Calculated properties

Ag<sub>9</sub>InGa<sub>2</sub> in P4/mmm | DFT-r2SCAN | imaginary part of the interband dielectric function at 0.5 eV 46 | imaginary part of the interband dielectric function at 0.75 eV 26 | imaginary part of the interband dielectric function at 1 eV 33 | imaginary part of the interband dielectric function at 1.25 eV 25 | imaginary part of the interband dielectric function at 1.5 eV 13 | imaginary part of the interband dielectric function at 2 eV 4.9
GdPdP in P6<sub>3</sub>/mmc | DFT-r2SCAN | d ln μ/d ln V of the magnetic moment μ 0.07 | bulk modulus B 116 GPa
Y<sub>6</sub>Ir<sub>5</sub>Ag in Immm | DFT-r2SCAN | total DOS at the Fermi energy calculated with SOC 0.42 per eV per atom
CsNaFeO<sub>3</sub> in Cmcm | r2SCAN+U | principal EFG component V<sub>zz</sub> at the Cs site 15.5 ×10²¹ V/m² | asymmetry parameter of the electric field gradient at Cs 0.01 | Cs quadrupolar coupling constant C<sub>Q</sub> (absolute value) 1.29 MHz | highest Cs NQR frequency 0.276 MHz | principal EFG component V<sub>zz</sub> at the Na site 0.71 ×10²¹ V/m² | asymmetry parameter of the electric field gradient at Na 0.82
CaZn<sub>2</sub>(PO<sub>4</sub>)<sub>2</sub> in P-1 | r2SCAN shifted to the HSE06 gap | E<sub>onset</sub> (direct absorption, α = 1/μm) 6.81 eV | calculated E<sub>onset</sub> − E<sub>g</sub> 0.92 eV | E<sub>onset</sub> (direct absorption, α = 10/μm) 7.48 eV | direct absorption coefficient at 589 nm 0.00 per μm | theoretical maximum power conversion efficiency of a 0.5 μm thick solar cell from direct absorption 0.0 %
Tl3PaU2Te6 in C2/m | r2SCAN+rVV10 | average Tl Bader charge 0.49 e | average Pa Bader charge 1.75 e | average U Bader charge 1.60 e | average Te Bader charge -1.07 e
FeNi in Pmma | DFT-r2SCAN | average interband contribution to Im(ε) in the 800–2500 nm range 17
NaZn<sub>2</sub>(SO<sub>3</sub>)<sub>2</sub>(OH)·H<sub>2</sub>O in P-1 | r2SCAN+rVV10 | second-order elastic constant C<sub>45</sub> 2.3 GPa | second-order elastic constant C<sub>46</sub> 1.0 GPa | second-order elastic constant C<sub>56</sub> -7.0 GPa
Tl2HgSnTe4 in I-42m | r2SCAN+rVV10 shifted to the HSE06 gap | refractive index in the long-wavelength limit 3.67 | ion-clamped dielectric constant 13.5 | refractive index at 589 nm 4.14 | birefringence Δn at long wavelengths 0.248 | birefringence at 589 nm 0.902 | E<sub>onset</sub> (direct absorption, α = 1/μm) 1.02 eV
Zr<sub>2</sub>IrGa in P2<sub>1</sub>/m, 193Ir Mössbauer resonance | DFT-r2SCAN | iridium isomer shift referenced to metallic iridium 2.11 mm/s
Cs<sub>6</sub>AuCl<sub>5</sub> in C2/m | r2SCAN+rVV10 | electron effective mass m<sub>e</sub>* along the b direction 1.4 m₀ | effective electron mass at 3° to the a* axis 1.6 m₀ | electron effective mass at 3° from the c axis 1.8 m₀
Fe<sub>2</sub>CoPt<sub>4</sub>Cu in P4mm | DFT-r2SCAN | enthalpy of formation -0.26 eV per atom
BaPdPtAl in R3m | DFT-r2SCAN | average Ba Bader charge 1.27 e | average Pd Bader charge -1.09 e | average Pt Bader charge -1.88 e | average Al Bader charge 1.70 e
Bi<sub>2</sub>PdAuO<sub>6</sub> in P2<sub>1</sub>/c | DFT-r2SCAN | VB1–VB2 splitting in the spin channel of the VBM 0.00 eV
MgNi<sub>3</sub>Ga<sub>2</sub> in P6/mmm | DFT-r2SCAN | spectral width of the indefinite-permittivity range 0.00 eV | average interband contribution to Im(ε) in the 800–2500 nm range 37
K<sub>2</sub>PbHgF<sub>6</sub> in P4mm | r2SCAN shifted to the HSE06 gap | refractive index in the long-wavelength limit 1.60 | ion-clamped dielectric constant 2.55 | refractive index at 589 nm 1.63 | birefringence Δn at long wavelengths 0.006 | birefringence at 589 nm 0.011 | Abbe's number 25